{"compound": "MgCu2-type SrAl₂(1 0 0) slab", "system": "outermost layer 2 Al, subsurface Sr", "method": "r2SCAN", "electron work function [eV]": 3.5}
{"compound": "Fe₇Co(101̄1) slab", "space_group": "R3̄m", "system": "outermost layer Fe, subsurface Fe, Fe, Fe and Co", "method": "r2SCAN", "electron work function [eV]": 3.9}
{"compound": "HfIn", "space_group": "P4/mmm", "system": "(100) surface, ending in half a plane of In over Hf", "method": "r2SCAN", "electron work function [eV]": 4.2}
{"compound": "TbCo₃B₂(101̄0) slab", "space_group": "P6/mmm", "system": "outermost layer B, subsurface 2 Co", "method": "r2SCAN", "electron work function [eV]": 5.3}
{"compound": "1T-HfTe2", "space_group": "P-3m1", "system": "(0001) surface, ending in Te over Hf", "method": "r2SCAN+rVV10", "electron work function [eV]": 4.9}
{"compound": "Bi2Se", "space_group": "P-3m1", "system": "(0001) surface, ending in Bi over Bi and Se", "method": "r2SCAN+rVV10", "electron work function [eV]": 4.5}
{"compound": "ZrP₂ (zirconium diphosphide)", "space_group": "Pnma", "system": "(2 1 0) surface, outermost layer Zr, subsurface 2 P", "method": "r2SCAN", "electron work function [eV]": 4.1}
{"compound": "MgHg₂(1 1 0) slab", "space_group": "I4/mmm", "system": "outermost layer MgHg₂, subsurface MgHg₂", "method": "r2SCAN", "electron work function [eV]": 4.0}
{"compound": "Sr₃MnN₃(0001) slab", "space_group": "P6₃/m", "system": "outermost layer Sr₃MnN₃, subsurface Sr₃MnN₃", "method": "r2SCAN", "electron work function [eV]": 2.8}
{"compound": "Ti6Mn5Pt", "space_group": "Immm", "system": "(011) surface, ending in Ti over Mn", "method": "r2SCAN", "electron work function [eV]": 3.6}
{"compound": "BaGaGe(101̄0) slab", "space_group": "P6₃/mmc", "system": "outermost layer half a layer of Ba, subsurface GaGe", "method": "r2SCAN", "electron work function [eV]": 2.5}
{"compound": "HfVGe", "space_group": "I4/mmm", "system": "(001) surface, ending in Hf over Ge", "method": "r2SCAN", "electron work function [eV]": 3.1}
{"compound": "Ca₂Pd₂In(0 0 1) slab", "space_group": "C2/c", "system": "outermost layer In, subsurface Ca", "method": "r2SCAN", "electron work function [eV]": 3.6}
{"compound": "Sc₃MgIn₂(3 1 0) slab", "space_group": "C2/m", "system": "outermost layer Sc₃MgIn₂, subsurface Sc₃MgIn₂", "method": "r2SCAN", "electron work function [eV]": 3.9}
{"compound": "Zr₃Pd₂PtIn₃(112̄0) slab", "space_group": "P6̄2m", "system": "outermost layer 2 In, subsurface Pd₂Pt", "method": "r2SCAN", "electron work function [eV]": 4.1}
{"compound": "MnCu₄In(101̄0) slab", "space_group": "P6₃mc", "system": "outermost layer MnCuIn, subsurface 2 Cu", "method": "r2SCAN", "electron work function [eV]": 4.4}
{"compound": "Y₂IrIn₈(1 0 0) slab", "space_group": "P4/mmm", "system": "outermost layer 5 In, subsurface Y₂IrIn₃", "method": "r2SCAN", "electron work function [eV]": 4.3}
{"compound": "NbNiP₂(1 0 1) slab", "space_group": "Pnma", "system": "outermost layer NiP, subsurface Ni", "method": "r2SCAN", "electron work function [eV]": 4.7}
{"compound": "TiFe(1 0 0) slab", "space_group": "Pm3̄m", "system": "outermost layer Ti, subsurface Fe", "method": "r2SCAN", "electron work function [eV]": 4.3}
{"compound": "LaPt₂Cu₃(0 1 0) slab", "space_group": "Cmmm", "system": "outermost layer half a layer of LaCu, subsurface Cu", "method": "r2SCAN", "electron work function [eV]": 3.0}
{"compound": "ordered Ba₀.₇₅Sr₀.₀₅Ca₀.₂(1 0 0) slab", "space_group": "P4/mmm", "system": "outermost layer 10 Ba, subsurface Ba₅SrCa₄", "method": "r2SCAN", "electron work function [eV]": 2.7}
{"compound": "MnPd₃Pt₂(0 0 1) slab", "space_group": "Cmmm", "system": "outermost layer MnPd₂, subsurface PdPt₂", "method": "r2SCAN", "electron work function [eV]": 4.7}
{"compound": "Co2Ni3Cu", "space_group": "P4/mmm", "system": "(001) surface, ending in Ni over Co", "method": "r2SCAN", "electron work function [eV]": 4.6}
{"compound": "Ta₃W(1 0 1) slab", "space_group": "Immm", "system": "outermost layer Ta, subsurface Ta and Ta", "method": "r2SCAN", "electron work function [eV]": 3.8}